DFT results

Within MACE-MPA-0 (machine-learned potential), MgPtIn4 (space group I4/mcm) is found to have a formation energy of -0.30 eV per atom. Within LDA, Sr₂HfSnO₆ (space group I4/m) (remark: doubtful: it includes the strain energy of another functional's geometry) is found to have a formation energy of -3.24 eV per atom.